Simulation summary

DFT-LDA run on 5L-WS₂ in the AbA/CaC/AcA/CbC/BcB stacking configuration, sites lettered from the bottom, anions in capitals (remark: not checked against measurements; the LDA lacks long-range dispersion) finished: layer-layer binding energy per vdW interface = 12.38 meV/Å^2
r2SCAN+rVV10 run on a stack of α-In2Se3 (fourfold side up), α-In2Se3 (fourfold side down) and α-In2Se3 (fourfold side down) (bottom to top) in AcBbA BcCaB CaAbC stacking, sites lettered from the bottom, anions in capitals (remark: not checked against measurements; rough, as the gap is nearly or fully closed) finished: layer-layer binding energy per vdW interface = 15.58 meV/Å^2, electrostatic potential step Δφ across the slab (vacuum above minus below) = -854.4 mV, out-of-plane 2D polarization (positive upward) = -7.565 pC/m
r2SCAN+rVV10 run on a 3-layer stack of MoS2 in AbA BcB CaC stacking, sites lettered from the bottom, anions in capitals (remark: not checked against measurements) finished: layer-layer binding energy per vdW interface = 21.90 meV/Å^2
r2SCAN+rVV10 run on 5-layer stack of WSe2 in AbA BcB CbC BaB AcA stacking, sites lettered from the bottom, anions in capitals (remark: not checked against measurements) finished: layer-layer binding energy per vdW interface = 22.05 meV/Å^2, electrostatic potential step Δφ across the slab (vacuum above minus below) = -144.5 mV, out-of-plane 2D polarization (positive upward) = -1.279 pC/m